HSE06 hybrid DFT run on CrB4 (chromium tetraboride) (space group Immm, #71), uniaxially strained by -0.8% along [100] finished: lowest optical-branch frequency at the BZ center (negative for an imaginary mode) = 388.3 cm-1